First-principles data

[r2SCAN meta-GGA] added Y atom in a-SiN:H (H content 20 at.%), charge state 0, ground-state site in each structural model, averaged over models (remark: not checked against measurements; the glass is a bond-switching model; the guest binds to a flaw of the glass in some cells): E_sol (ref. bulk Y) = -1.03 eV, solution energy relative to an isolated Y atom = -5.14 eV
[HSE06 + transition-state theory with a kT/h prefactor] near-interface oxygen vacancy in a-SiO2/a-InGaZnO4, structural model 2, 6.4 Å into the amorphous InGaZnO4 from interface 2, total charge +2, reaction: H in the O vacancy + H on a nearby anion → the vacancy + H2 (remark: one path at one site in one model; not checked against measurements): decadic logarithm of the forward rate constant in 1/s, corrected for zero-point energy, at 125 °C = -2.6, decadic logarithm of the forward rate constant in 1/s, corrected for zero-point energy, at 400 °C = 3.9, log10 of the reverse-reaction rate per second with zero-point vibrational energy correction, 125 °C = 8.2, log10 of the reverse-reaction rate per second with zero-point vibrational energy correction, 400 °C = 10.4
[r2SCAN meta-GGA] SrPtSi (P213), r2SCAN structure: ρλ at constant λ = 40.5 ×10⁻¹⁶ Ω m²
[transition-state theory on r²SCAN+rVV10 (no better than guessing on published processes)] H-Si(100) (2×1, singly terminated dimer atoms) relative to a-SiO2 at a surface OH coverage of 4.1 nm⁻², initial uptake of Mo(CO)6 with no inhibitor, precursor pressure of 10 Pa (remark: this method missed its lab check on sticking probabilities; first steps on ideal surfaces, not a film's selectivity; one patch of a glass that a learned potential made; the slab has a lower form; this approach missed its lab check on selectivity): log10 of the uptake rate on H-terminated Si normalized to that on SiO2 at 150 °C = -6.5, log10 of the uptake rate on H-terminated Si normalized to that on SiO2 at 250 °C = -5.0, log10 of the uptake rate on H-terminated Si normalized to that on SiO2 at 350 °C = -4.0
[HSE06 on r²SCAN geometries] amorphous In-Ga-O with In:Ga = 2:1, O atom (bonded to 2 In and 1 Ga; 2.69 Å from the defect) at interstitial H (charge -1; as H on metal; nearest metals Ga at 1.5 Å, Ga at 2.6 Å, Ga at 2.9 Å, In at 2.9 Å and In at 3.3 Å) (remark: such values missed their lab check; a learned potential made the glass; usually not the lowest form at this charge; includes a lasting rearrangement of the glass): ¹⁷O quadrupole coupling C_Q (eQV_zz/h) = 6.06 MHz
[PBEsol ΔSCF on r²SCAN+rVV10 geometries] bare Mo(110) surface, C atom (bonded to 3 H and C; one of 3 alike) of intact adsorbed (2,4-dimethylpentadienyl)(ethylcyclopentadienyl)ruthenium, at a coverage of 0.89/nm² (remark: not checked against measurements; partly dissociated, with a bond stretched by over 18%; the hole is probably overscreened in this small cell; a charge-transfer final state, so the main line may lie higher): core-level C 1s binding-energy shift (relative to C bonded to 3 H and C in gaseous Ru(EtCp)(dmpd), 1.52 Å from its heavy neighbour, after adding the adsorbate-free surface's work function) = 0.35 eV
[rev-vdW-DF2] CH3CCHCCH2* dissociation to CH3CCHCCH* + H* on the NiSi(111) surface exposing both Ni and Si (remark: not checked against measurements): energy of reaction with all species adsorbed separately = -0.22 eV
[optB88-vdW//r²SCAN+rVV10] non-crystalline SiO2 with 4.1 surface OH groups per square nanometer, MoO2Cl2 adsorbed on a full inhibitor layer of hexamethyldisilazane (bound by SiMe3(NHSiMe3) + H* → SiC3H9* + SiC3H11N; 2.8 per nm²), lateral cell area: 1.45 nm² (remark: not checked against measurements; one patch of a glass that a learned potential made; the slab has a lower form): molecular E_ads, negative for exothermic adsorption = -0.54 eV
[ωB97M-V//ωB97X-D3(BJ)] gas-phase dissociation GeMe2I2⁻ → GeMeI2 + CH3⁻ (remark: not checked against measurements): ΔE of dissociation at 0 K = 4.42 eV
[LAK on r²SCAN geometries] amorphous-phase InGaZnO4, O atom (bonded to 3 In and 1 Ga; 2.81 Å from the defect) at an O vacancy holding one H (charge +1; as H on metal; the missing O was bonded to 3 In and 1 Ga; nearest metals Ga at 1.9 Å, In at 2.2 Å, In at 2.4 Å, In at 2.6 Å and Ga at 3.6 Å) (remark: such values missed their lab check; a learned potential made the glass; the sign means little, as η is near 1): ¹⁷O quadrupole coupling C_Q (eQV_zz/h) = -2.42 MHz
[HSE06 on r²SCAN geometries] amorphous In-Zn-O with In:Zn = 1:3, O atom (bonded to 2 In and 2 Zn; 3.14 Å from the defect) at interstitial H (charge +1; as a hydroxyl; nearest metals Zn at 2.5 Å, Zn at 2.5 Å, Zn at 2.6 Å, Zn at 2.6 Å and Zn at 2.6 Å) (remark: such values missed their lab check; a learned potential made the glass; includes a lasting rearrangement of the glass): ¹⁷O quadrupole coupling C_Q (eQV_zz/h) = 1.64 MHz
[DLPNO-CCSD(T)/CBS//B3LYP-D4 plus ωB97M-V/SMD solvation] Si–Cl cleavage through HF-assisted water attack on SiCl2(OH)-Cl in aqueous solution, 3 added explicit waters, c(etchant) = 1 mol/L, along the associative path (remark: this method missed its lab check): relative Gibbs energy of the post-reaction complex (25 °C, separated reactants as zero) = -10.2 kJ mol⁻¹
[ωB97M-V/C-PCM//B3LYP-D4] Si-N bond scission by aqueous H3PO4 in Si(NHSiH3)(OH)2-NHSiH3 (a model cluster for Si3N4), 3 added explicit waters, c(etchant) = 1 mol/L, along the associative path (remark: this method missed its lab check; the change with temperature is unreliable; ωB97M-V's Si-N barriers are far below those from measured etch rates): common logarithm of the transition-state theory (TST) rate per bond per second in 1 molar etchant at 80 °C = 4.8, common logarithm of the transition-state theory (TST) rate per bond per second in 1 molar etchant at 160 °C = 4.1
[r²SCAN+rVV10] Li-substituted m-phase ZrO2 (P21/c) with a Li cation fraction of 6.25% and a compensating O-vacancy fraction of 4.69%, fully relaxed, single Zr30Li2O61 SQS: monoclinic angle β = 99.1 °, unit-cell volume per cation site = 34.98 Å^3
[HSE06 hybrid DFT] zinc-blende aluminum phosphide (F-43m): isotropic on-site force constant of P = 12.7 eV/Å²
[r²SCAN+rVV10] wurtzite Al0.75Sc0.25N with Y on 16.7% of the cation sites, (0001) film at +3% biaxial strain, one quasi-random Al28Sc12Y8N48 cell: effective coordination of Al atoms = 3.9, mean bond length around Al = 1.937 Å, effective coordination of Y atoms = 4.4, mean bond length around Y = 2.255 Å, effective coordination of Sc atoms = 4.2, mean bond length around Sc = 2.129 Å
[r²SCAN+rVV10//rev-vdW-DF2] CoH(PF3)2(ads) → CoH(PF3)(ads) + PF3(ads) on mixed-terminated (Co/Si) CoSi(100) (remark: the same calculation in rev-vdW-DF2 missed its lab check; the slab's lower magnetic state isn't used): barrier height from the adsorbed reactant to the transition state = 0.95 eV
[transition-state theory on r²SCAN+rVV10] pristine Ru(0001), reaction RuO4 → RuO3* + O* at a full inhibitor layer of pivalic acid (bound by tBuCOOH → C5H9O2* + ½ H2; 3.8 per nm²), cell footprint 1.57 nm², gas pressure set to 10 Pa (remark: not checked against measurements; from a constrained structure, not a true saddle; the inhibitors move aside, over an unknown barrier; with estimated vibrations): k_B T² d ln k/dT for the reaction from the adsorbed state at 250 °C = 0.09 eV, log₁₀ of the Arrhenius prefactor for the surface reaction starting from the adsorbed state, in s⁻¹, at 250 °C = 13.2, decadic logarithm of the rate coefficient in s⁻¹ for reaction out of the adsorbed state at 250 °C = 12.4, log10 of the reverse rate constant in s⁻¹ at 250 °C = 3.0, log10 of the reactive sticking probability at 250 °C = 0.0
[CCSD(T)//ωB97X-D3(BJ)] exchange reaction SiCl(CH3)3(g) + Al(CH3)3(g) → Si(CH3)4(g) + Al(CH3)2Cl(g) (remark: not checked against measurements): enthalpy of reaction at 298 K = -62.6 kJ mol⁻¹
[ωB97M-V/SMD//B3LYP-D4 with 12 explicit outer waters] the aqueous equilibrium [Cu(H2O)4]⁺ + C2H3N ⇌ [Cu(C2H3N)(H2O)3]⁺ + H2O, ligand, in any protonation state: acetonitrile (remark: this method missed its lab check; the method's mean absolute error on like measurements is 1.8 log units): log10 of the stability constant at 25 °C = 4.5, standard Gibbs free energy of reaction at 25 °C = -25.5 kJ mol⁻¹
[ωB97M-V without VV10//ωB97X-D3(BJ)] gaseous XeF3, name: xenon trifluoride: total dipole moment = 2.11 D
[r2SCAN meta-GGA] AlN (wurtzite), Mg content 4.17% and Sn content 4.17% of cation sites, fully relaxed, single Al44Mg2Sn2N48 SQS (remark: the same calculation in r2SCAN+rVV10 missed its lab check): thickness-mode electromechanical coupling coefficient kt² = 6.8 %
[transition-state theory on rev-vdW-DF2//r²SCAN+rVV10] bare TiN(100), MoO2Br2 adsorbed on a full inhibitor layer of bis(dimethylamino)dimethylsilane (bound by SiMe2(NMe2)2 → SiC4H12N* + C2H6N*; 1.1 per nm²), 1.78 nm² cell (remark: not checked against measurements; with estimated vibrations): Arrhenius activation energy E_a,des for desorption of the intact molecule, T = 400 °C = 3.31 eV, log10 k_des (k_des in s⁻¹) for desorption of the intact molecule at 250 °C = -12.8, log10 k_des (k_des in s⁻¹) for desorption of the intact molecule at 400 °C = -5.7, log10 k_des (k_des in s⁻¹) for desorption of the intact molecule at 550 °C = -1.2
[optB88-vdW//rev-vdW-DF2] zinc tetraphosphide (ZnP4) (P41212) (remark: not checked against measurements): enthalpy of formation (from solid Zn and black phosphorus) = -0.1 eV per atom
[detailed balance with unit sticking on optB88-vdW//rev-vdW-DF2] adsorbed cyclo-CH2CH2CH2CH2CHCH on the Si-terminated (210) surface of TiSi (indexed with b < c < a) (remark: the same calculation in rev-vdW-DF2 missed its lab check on binding energies): base-10 logarithm of the desorption rate constant in s⁻¹ at 200 °C = 7.3, base-10 logarithm of the desorption rate constant in s⁻¹ at 300 °C = 8.8, base-10 logarithm of the desorption rate constant in s⁻¹ at 400 °C = 9.9
[transition-state theory on r²SCAN+rVV10] bare Cu(111), HfI4 adsorbed on a full inhibitor layer of 3-hexyne (bound by hexyne → C6H9* + ½ H2; 2.7 per nm²), less one molecule per cell,, 1.48 nm² cell, gas at 10 Pa (remark: not checked against measurements; the inhibitors move aside, over an unknown barrier; with estimated vibrations): common logarithm of the fraction of sites occupied by the intact molecule at equilibrium at 250 °C, disregarding reactions = 0.0
[HSE06 on r²SCAN+rVV10 geometries] Mg-doped layered hexagonal ZnO (33.3% of cation sites, layers held flat), lattice-matched in plane to wurtzite (0001), biaxially strained by +3%, one SQS supercell (Zn32Mg16O48) (remark: not checked against measurements): energy referenced to the wurtzite film = 91.6 meV per formula unit
[DFT (PBEsol)] wurtzite Ga0.75Sc0.25N containing 8.33 at.% aluminum relative to total cations, stress-free, single Ga32Sc12Al4N48 special quasirandom structure, collective polarization reversal through the hexagonal-BN-like intermediate: P_sp (half the switching charge along c) = 121.1 μC/cm²
[RPBE] pseudomorphic molybdenum on ruthenium (0001) (remark: the same calculation in r2SCAN+rVV10 missed its lab check on wetting): energy per atom to add ML 1, referenced to strain-free bulk metal (negative if wetting) = 0.22 eV, energy per atom to add ML 2, referenced to strain-free bulk metal = 0.32 eV, energy per atom to add ML 3, referenced to strain-free bulk metal = 0.39 eV, surface energy change Δγ at 1 ML, with the film metal referenced to its bulk = 0.54 J m-2, E_b(1 ML) = (E_slab + N E_atom − E_ML/slab)/N = 5.43 eV, energy change per atom on swapping the first monolayer with the substrate's outermost layer = -0.33 eV
[r2SCAN meta-GGA] substitutional nitrogen impurity (N_O) in an amorphous oxide of Ga and Zn in the atomic ratio 1:5, threefold O site in the pristine host with Ga at 1.80 Å and Zn at 1.89 and 1.98 Å, E_F = E_C, ½N2 and ½O2 as references (remark: a learned potential made the glass; not checked against measurements, and a related check on crystals missed; one site in one model): energy of formation for charge state +1 = 5.67 eV, energy of formation for charge state -1 = 4.44 eV
[one-shot HSE06 on r²SCAN+rVV10 orbitals and geometries] free-standing slab model of the anatase (I41/amd) TiO2 (110) surface containing 6 cation layers, pristine surface (remark: not checked against measurements; one-shot gaps come out too wide in this compound; the k-mesh can miss a band edge): electron affinity E_vac − E_C (bulk E_C, avg. of both faces) = 3.81 eV
[LAK on r²SCAN geometries] amorphous Ga-Zn-O with Ga:Zn = 1:1, O atom (neighbours Ga at 1.82 Å (which has 3 O), Ga at 1.88 Å (4 O), Zn at 2.03 Å (3 O); 2.59 Å from the defect) at an O vacancy (charge +1; the missing O was bonded to 2 Ga and 2 Zn; nearest metals Ga at 1.9 Å, Zn at 1.9 Å, Zn at 2.5 Å, Zn at 3.0 Å and Ga at 3.1 Å) (remark: not checked against measurements; a learned potential made the glass; this form is never the stable one in HSE06): isotropic component of the ¹⁷O hyperfine tensor = -91.0 MHz, smallest-magnitude principal value of the ¹⁷O hyperfine tensor = -76.0 MHz, intermediate-magnitude principal component of the oxygen-17 hyperfine interaction = -77.0 MHz, principal value of A(¹⁷O) with the largest magnitude = -120 MHz